DFT results

crystal, symmetry, functional, remark, result
Ti5Cu3, P-4m2, r²SCAN, "doubtful: the average over energy may be far from the value at the Fermi level itself, and can even change the other way", density of states within about 0.2 eV of the Fermi level 0.888 states/eV per atom
Nb2B, R3m, PBEsol, without LO-TO splitting, highest zone-center phonon frequency 872 cm-1